Simulation summary

(001) NaGaAs surface (C2/m), 7.1 Å film
functional: HSE06 hybrid DFT
theoretical VBM–CBM gap: 1.07 eV

(11-20) Fe$_7$Co surface (P-6m2), 3.6 Å film
functional: GGA-PBEsol
remark: doubtful: the cells may differ in a second way, such as a distortion that only some of them made, so their differences needn't come from the stated change
D(E) averaged from about 0.2 eV below to about 0.2 eV above E$_F$: 0.933 states/eV per atom
degree of spin polarisation around E$_F$: -62.40 %
largest atomic spin magnetic moment: 2.943 μ_B

Ca$_3$Al$_2$P$_4$ (C2/c)
functional: DD-RSH-CAM
theoretical maximum gap around the Fermi energy: 2.079 eV
theoretical energy gap between occupied and unoccupied states: 2.079 eV

V$_3$Ni$_5$ (Pbam), neutral vanadium antisite on the Ni site (site 3 of 3), 32-atom cell
functional: SG4
D(E) averaged from about 0.4 eV below to about 0.4 eV above E$_F$: 1.112 states/eV per atom

(100) BaSr$_2$CaSb$_2$O surface (I4mm), 9.9 Å film
functional: HSE06 hybrid DFT
ionization potential (IP): 2.72 eV

La$_2$Sc, (110)-oriented film, about 10 Å thick, with Ag for the outermost La
functional: GGA-PBEsol
D(E) averaged from about 0.2 eV below to about 0.2 eV above E$_F$: 1.267 states/eV per atom

MgMnP (P4/nmm), (100) surface, 5.6 Å film
functional: HSEsol
total magnetic moment per atom: 1.33 μB per atom

(100) Pb$_4$SnS$_5$ surface (C2/m), 12.0 Å film
functional: r2SCAN+rVV10+SOC
theoretical min. direct gap: 0.981 eV

(101) BaAl$_2$Si$_2$ surface (I4/mmm), 16.0 Å film
functional: HSE06 hybrid DFT
electron work function: 4.14 eV

(10-10) SrPt$_2$CuSi$_2$ surface (P-3m1), 3.6 Å film
functional: GGA-PBEsol
D(E) averaged from about 0.2 eV below to about 0.2 eV above E$_F$: 0.575 states/eV per atom

TaNbO$_5$ (Cc), neutral O vacancy (site 5 of 5), 28-atom cell, from the pure elements
functional: MACE-MPA-0 (machine-learned potential)
defect formation energy: 4.06 eV

Co$_2$Ni$_3$ (I4/mmm)
functional: GGA-PBEsol
remark: doubtful: it relaxed to a cell whose proportions differ from the given one's by over 8%
volume per atom: 10.4 A^3/atom